Computed values

tetragonal Fe2NiO3 (I4/mmm) / PET-OMat-S (machine-learned potential) / shear modulus (VRH average): 42.64 GPa / Young's modulus (Voigt–Reuss–Hill average): 116.8 GPa / elastic constant C11: 210.7 GPa / elastic constant C12: 101.8 GPa / elastic constant C13: 134.2 GPa / elastic constant C33: 190.5 GPa
zinc-blende BSb / DFT-r2SCAN / atomic volume: 18.2 Å3/atom
orthorhombic CuAgCr2Ti2S8 (Imm2) / DFT-PBEsol / magnetization M: 0.42 μB/atom
cubic Au3Li (Pm-3m), (111) facet, d_slab = 4.6 Å / PW91 / computed VBM–CBM gap: 0.00 eV
HfNbNO3 (P21), (100) surface, 9.9 Å film / DFT-PBEsol / electron affinity χ: 4.50 eV
monoclinic MoReS4 (C2/m), freestanding sheet, 2-layer stack / LDA (VWN) / average DOS within approximately ±0.2 eV of the Fermi level: 0.454 states/eV per atom
skippenite (Bi2Se2Te) (R-3m), sheet, 2 layers / PBE+D3(BJ) / m_h* (harmonic average over directions): 0.291 m₀
orthorhombic Sr2PdO3 (Immm), (010) facet, d_slab = 4.0 Å / DFT-r2SCAN / average nearest-neighbor distance: 2.140 Å / film thickness t from the outermost nuclear positions: 2.526 Å / shortest interatomic distance: 1.986 Å
rhombohedral ordered Sn0.75Ge0.25O2 (R-3), neutral tin monovacancy, 24-site supercell / rSCAN / total spin moment per cell: 4 μ_B / maximum local spin moment: 0.628 μ_B
TiSnS4 (P2/m), sheet, 2 layers / DFT (LDA) / WF: 6.35 eV
triclinic ordered PbSe0.5Te0.5 (P-1), neutral lead monovacancy (next to 2 Se and 4 Te), 24 atoms per supercell, pure elements as reference / rSCAN (remark: doubtful: it includes the strain energy of another functional's geometry) / formation energy E_f: 1.88 eV
rhombohedral Cu3TaSeS3 (R3m) / DFT (LDA) / m_h* (harmonic average over directions): 0.719 m₀